First-principles data

Cu diffusion along the (10-13)[1-210] symmetric tilt grain boundary in hcp Ru; DFT (PBEsol) (remark: the same calculation in r2SCAN missed its lab check); migration energy of the substitutional copper–ruthenium vacancy complex along [1-210] 1.19 eV; migration energy of the substitutional copper–ruthenium vacancy complex along [30-3-2] 3.09 eV